CsCaBr3 (cesium calcium bromide) in I4/mcm, No. 140
functional: r2SCAN+rVV10
EFG tensor eigenvalue V_zz for Cs: -2.39 ×10²¹ V/m²
EFG asymmetry parameter η at the Cs site: 0.00
magnitude of e²qQ/h at the Cs site: 0.198 MHz
highest nuclear quadrupole resonance frequency of cesium: 0.042 MHz
EFG tensor eigenvalue V_zz for Ca: 0.30 ×10²¹ V/m²
EFG asymmetry parameter η at the Ca site: 0.00

Y3CuGa2Al3 in P-62m
functional: r2SCAN
partial DOS of Y 4d states at E_F per eV and Y atom: 0.64
partial DOS of Cu 3d states at E_F per eV and Cu atom: 0.18
partial DOS of Ga 4s states at E_F per eV and Ga atom: 0.064
partial DOS of Ga 4p states at E_F per eV and Ga atom: 0.31
partial DOS of Al 3p states at E_F per eV and Al atom: 0.29

Ba4Nb4O11 in P4/mmm, No. 123
functional: r2SCAN
unscreened plasma frequency: 3.69 eV
root-mean-square Fermi velocity: 5.90 ×10⁵ m/s
ρλ: 21.9 ×10⁻¹⁶ Ω m²
lowest plasma frequency ω_p: 1.87 eV
largest principal value of ω_p: 4.32 eV
ρ × λ (best axis): 16.2 ×10⁻¹⁶ Ω m²

Ce2Ru2Pb in Cmmm, No. 65
functional: r2SCAN
formation energy: -0.49 eV atom⁻¹

CaMnFeAs2 in I-4m2
functional: r2SCAN
avg. Bader charge (Ca): 1.48 e
avg. Bader charge (Mn): 0.70 e
avg. Bader charge (Fe): 0.46 e
avg. Bader charge (As): -1.32 e

Sc2GaGe2 in P4/mbm
functional: r2SCAN
remark: elastically unstable
second-order elastic constant C11: 71.3 GPa
second-order elastic constant C12: 105 GPa
second-order elastic constant C13: 61.5 GPa
second-order elastic constant C33: 166 GPa
second-order elastic constant C44: 57.3 GPa
second-order elastic constant C66: 24.1 GPa

CaPt2Zn9 in I41/amd
functional: r2SCAN
density of states at the Fermi level with spin-orbit coupling: 0.49 per eV per atom
cohesive energy E_c including the spin-orbit interaction: 2.54 eV atom⁻¹

Ba2Zn(PO4)2 in C2/m, No. 12
functional: r2SCAN
EFG tensor eigenvalue V_zz for Ba: -5.40 ×10²¹ V/m²
EFG asymmetry parameter η at the Ba site: 0.81
magnitude of e²qQ/h at the Ba site: 30.8 MHz
highest nuclear quadrupole resonance frequency of barium: 17.0 MHz
EFG tensor eigenvalue V_zz for Zn: 19.4 ×10²¹ V/m²
EFG asymmetry parameter η at the Zn site: 0.02